Simulation summary

Compound & Space group & Method & Bulk modulus [GPa] & expt. \\
\hline
TlBGaAl2As5 & R3m & PET-OMat-S (machine-learned potential) & 63 & - \\
Sn11Si & Cm & PET-OMat-S (machine-learned potential) & 36 & - \\
Ga8Se5S3 & P3m1 & MACE-MPA-0+D3(BJ) (machine-learned potential) & 38 & - \\
Ta & Im-3m & rSCAN & 203 & bulk modulus 200 GPa (300 K) \\
Ni2PBr & P-4m2 & PET-OMat-S (machine-learned potential) & 69 & - \\
PbTaS2 & P63/mmc & LDA & 88 & - \\
Zn3S2Te & I-4m2 & PBE & 58 & - \\
AgCuI2 & P3m1 & PBEsol & 40 & - \\
Sc4YN5 & Immm & PET-MAD-S 1.6 (machine-learned potential) & 181 & - \\
RuCo & P63/mmc & MACE-MPA-0 (machine-learned potential) & 250 & - \\
MoZrN2 & P-3m1 & PET-OMat-S (machine-learned potential) & 258 & - \\
In2Ga2N3As & Pm & GFN1-xTB (tight binding) & 76 & - \\
Mg2Hg2SeSTe2 & Pmm2 & PET-OMAD-S (machine-learned potential) & 43 & - \\
NbKO3 & Pm-3m & MACE-MPA-0 (machine-learned potential) & 159 & NbKO3 (orthorhombic, Amm2): bulk modulus 143 GPa (300 K, isothermal, Murnaghan fit to 12 GPa, high-pressure X-ray diffraction) \\
InGa3Sb4 & P3m1 & PBE & 42 & - \\
NiPtRu2 & P3m1 & PET-OMat-S (machine-learned potential) & 249 & - \\